crystal	symmetry	case	theory	remark	result
Cr-Ir compound CrIr$_{5}$	No. 65	-	MACE-MPA-0 (machine-learned potential)	-	B$_{0}$ 378 GPa
Y3InS6	R3	-	WC	-	formation energy -1.73 eV atom⁻¹
La-Mg-In compound LaMg$_{6}$In$_{2}$	No. 123	fixed SrMg$_{6}$In$_{2}$ cell	PET-OMat-S (machine-learned potential)	without LO-TO splitting	maximum zone-center phonon frequency (no LO-TO splitting) 227 cm^-1
Ir5Au	P4/mmm	-	HSE06	-	lowest zone-center optical phonon frequency (negative if imaginary) 68.20 cm^-1
SrHOI	P63mc	-	PBEsol	-	elastic constant C$_{13}$ 16.29 GPa; elastic constant C$_{33}$ 63.63 GPa; elastic constant C$_{44}$ 7.96 GPa; isotropic Poisson ratio (VRH) 0.324; longitudinal acoustic velocity (polycrystalline average) 3.436 km/s; polycrystalline transverse sound velocity 1.754 km/s
calcium aluminum fluoride Ca$_{2}$AlF$_{8}$	No. 12	strained +4.5% in shear between [100] and [010]	PBEsol	without LO-TO splitting	maximum zone-center phonon frequency (no LO-TO splitting) 604 cm^-1
PdNiSi	P4/nmm	-	HSE06	-	B$_{0}$ 203 GPa
Rb1 S1 Te1 Y1	No. 160	-	PBEsol	-	elastic constant C$_{13}$ 22.23 GPa; elastic constant C$_{33}$ 65.89 GPa; elastic constant C$_{44}$ 23.59 GPa; isotropic Poisson ratio (VRH) 0.246; longitudinal acoustic velocity (polycrystalline average) 3.884 km/s; polycrystalline transverse sound velocity 2.253 km/s
Be2 Cd3 S4 Se1	No. 8	-	PBEsol	-	B$_{0}$ 69 GPa
Mg2 S4 Si1	No. 227	-	OFR2	-	formation energy -1.11 eV atom⁻¹
Nb1 S2 Se1 Te1 W1	No. 6	-	rVV10	-	atomic volume 21.9 Å³/atom
Hg4 Se2 Te3 Zn1	No. 44	-	rev-vdW-DF2	-	formation energy -0.24 eV atom⁻¹